Simulation summary

At the r2SCAN+rVV10 level, polar orthorhombic (Pca21) HfO2 with La on 6.25% of the cation sites and compensating vacancies on 1.56% of the O sites, with the dopants filling adjacent cation planes in turn, normal to the polar phase's c axis (stress-free, Hf30La2O63 cell) shows a crystallographic density of 10.234 g/cc and an effective polar optical phonon frequency of 297 cm⁻¹.
According to PBEsol, non-crystalline Mo45Si30C25 (liquid-quenched) (remark: some light atoms bonded to each other; a learned potential made the glass) has a mass-to-volume ratio m/V of 7.17 g/cc.
At the PBEsol level, non-crystalline Ta45Ti30N25 (liquid-quenched) (remark: a learned potential made the glass) shows a mass-to-volume ratio m/V of 11.5 g/cc.
At the r2SCAN+rVV10 level, La/Mo co-substituted HfO2 (monoclinic, P21/c) with cation fractions of 12.5% and 6.25%, respectively (fully relaxed, single Hf26La4Mo2O64 SQS) (remark: the monoclinic phase is strongly distorted) shows a crystallographic density of 9.194 g/cc and an effective polar optical phonon frequency of 256 cm⁻¹.
At the PBEsol level, a random distribution of interstitial fluorine in scandium trialuminide (space group Pm-3m) (defect-to-lattice-site ratio 5.8:100) (remark: the interstitials may not be on their most stable site) shows a volumetric mass density of 3.06 g/cc and a volumetric strain with respect to the ideal crystal with an equal number of sites (error bar of at least 0.5 percentage points) of 4.4 %.
According to PBEsol, randomly placed Ga atoms on Ta sites in Ta (space group Im-3m) (3.0 per 100 lattice sites) has a volumetric mass density of 16.9 g/cc and a volumetric strain with respect to the ideal crystal with an equal number of sites (error bar of at least 0.5 percentage points) of -0.4 %.
At the PBEsol level, non-crystalline Ta48Ti12N40 (liquid-quenched) (remark: one sample is partly crystalline; a learned potential made the glass) shows a mass-to-volume ratio m/V of 12.5 g/cc.
According to r2SCAN+rVV10, magnesium-doped Hf0.25Zr0.75O2, monoclinic P21/c polymorph, 6.25% cation-site substitution, 3.12% of O sites vacant as compensation (fully relaxed, single Zr23Hf7Mg2O62 SQS) has a crystallographic density of 6.555 g/cc and an effective polar optical phonon frequency of 349 cm⁻¹.
According to rev-vdW-DF2, solid Ga(C9H15N2)2(Me) (C9H15N2 has SMILES CC(C)(C)NCc1ccc[n-]1) (hypothetical molecular crystal, P21/c, primitive cell containing 8 f.u., structure prototype: the Al analog) has a dens. of 1.283 g/cc and a lattice parameter along the unique axis of 14.769 angstrom.
According to PBEsol, random substitution of ruthenium by iodine in ruthenium (space group P63/mmc) (defect-to-lattice-site ratio 3.1:100) has a volumetric mass density of 12.6 g/cc and a volumetric strain with respect to the ideal crystal with an equal number of sites (error bar of at least 0.5 percentage points) of 1.8 %.
According to PBEsol, random substitution of aluminum by tin in copper dialuminide (space group I4/mcm) (c = 24.8/100 per lattice site, or 37% relative to Al sites only) has a volumetric mass density of 6.22 g/cc and a volumetric strain with respect to the ideal crystal with an equal number of sites (error bar of at least 0.5 percentage points) of 14.0 %.
At the rev-vdW-DF2 level, solid Ni(C11H25NPS)2 (C11H25NPS has SMILES CC(C)N=P([S-])(C(C)(C)C)C(C)(C)C) (molecular crystal, SG P21/c, 4 f.u./primitive cell) shows a dens. of 1.236 g/cc and a lattice parameter along the unique axis of 11.640 angstrom.